O₃* dissociation to O₂* + O* on CO/Ir(111) with 7.8 CO species/nm², supercell area of 1.03 nm² by optB88-vdW//rev-vdW-DF2 (remark: the same calculation in rev-vdW-DF2 missed its lab check on clean surfaces' barriers; the layer rearranges into a higher form than its reference, and a lower one may exist; no saddle, as the path falls straight to the products; the top lies below the separated reactants or products) => proposed-path E_max relative to infinitely separated product adsorbates 1.97 eV, maximum energy along the proposed reaction path, relative to the gas-phase reactant -2.46 eV
SiH₂Cl₂* → SiHCl₂* + H* on CsCl-type RuSi(110), Ru/Si termination, 16.5 Ru per nm² precoverage, supercell area of 0.97 nm² by rev-vdW-DF2 (remark: this method missed its lab check on clean surfaces' barriers; the surface itself rearranges; the program warned about an electronic state; an adsorbed state may be short-lived; no saddle was found on the path; further bonds break past the saddle) => proposed-path E_max relative to infinitely separated product adsorbates 2.22 eV
surface reaction SiH₄* → SiH₃* + H* over Mo(110) in the presence of 1.7 adsorbed acac groups per nm², 1.75 nm² cell, acac: acetylacetonate by optB88-vdW//rev-vdW-DF2 (remark: the same calculation in rev-vdW-DF2 missed its lab check on clean surfaces' barriers; an adsorbed state may be short-lived; the search may have missed a lower arrangement of the layer; no saddle, as the path falls straight to the products; the top lies below the separated reactants or products) => proposed-path E_max relative to infinitely separated product adsorbates 0.59 eV
SiH₂I₂(ads) → SiH₂I(ads) + I(ads) on Si-terminated CoSi₂(111), CH₂CHCH₂-precovered at 6.3 nm⁻², supercell area of 1.12 nm² by r2SCAN+rVV10//rev-vdW-DF2 (remark: the same calculation in rev-vdW-DF2 missed its lab check on clean surfaces' barriers; the surface itself rearranges; the layer rearranges into a higher form than its reference, and a lower one may exist; the search may have missed a lower arrangement of the layer; a lower path may have been missed; no saddle, and the path may rise further) => proposed-path E_max relative to infinitely separated product adsorbates 0.65 eV